Simulation summary

crystal  space group  system  method  density of states within about 0.4 eV of the Fermi level [states/eV per atom]
Ti3Cu4Ge2  P31m  neutral Cu-on-Ti antisite, 27-atom cell  DFT-LDA  0.577